Mo-doped Zn2SnO4 (P4122), 25% Mo_Sn, 3.1×10²¹ cm⁻³, neutral dopants on a regular lattice, r2SCAN cell of the dopant-free crystal, SOC off
functional: DFT (r2SCAN)
remark: not checked against measurements
theoretical majority-channel Mo d gap-level centroid, E − E_VBM: 1.79 eV
theoretical bottom of the majority-spin Mo d level in the gap, above the valence band edge: 1.63 eV
theoretical top of the majority-spin Mo d impurity band in the band gap, measured from the valence band maximum: 1.92 eV
filling of the majority-spin Mo d level in the gap: 100 %
Mo weight of the majority-spin Mo d level in the band gap: 73 %